Simulation summary

r2SCAN+U predicts that tetragonal Mg30MnVO32 in P4/mmm has a NN Mg–O separation of 2.05 Å, a NN V–O separation of 2.14 Å and a NN Mn–O separation of 2.16 Å.